First-principles data

According to DFT (r2SCAN), MnO2 in P21/c has a computed direct band gap of 0.92 eV. Experiment gives MnO2 (pyrolusite, P42/mnm) a band gap of 0.25 eV.

At the hybrid DFT (HSE06) level, CsCdAlTe3 in C2221 shows a computed direct band gap of 2.74 eV.